r2SCAN predicts that a neutral vacant sulfur site (site 3 of 3) in Ca6S5 (C2/m, No. 12) (33-atom host supercell) has a mean outward relaxation of the nearest neighbours around the defect of -0.012 angstrom and a greatest distance moved by any host atom of 0.015 angstrom. r2SCAN predicts that a neutral vacant ruthenium site in LiSc2RuO6 (P21/c, No. 14) (40-atom host supercell) (remark: not the ground state) has a mean outward relaxation of the nearest neighbours around the defect of 0.156 angstrom and a greatest distance moved by any host atom of 0.984 angstrom. r2SCAN gives a neutral Ga-on-Tl antisite (site 1 of 2) in YTl2GaI6 (R3) (30-atom cell) a mean outward relaxation of the nearest neighbours around the defect of -0.122 angstrom and a greatest distance moved by any host atom of 0.225 angstrom. r2SCAN predicts that a neutral vacant copper site (next to 3 Al and 6 Y) in YCuAl (P-62m, No. 189) (27-atom host supercell) has a mean outward relaxation of the nearest neighbours around the defect of 0.006 angstrom and a greatest distance moved by any host atom of 0.134 angstrom.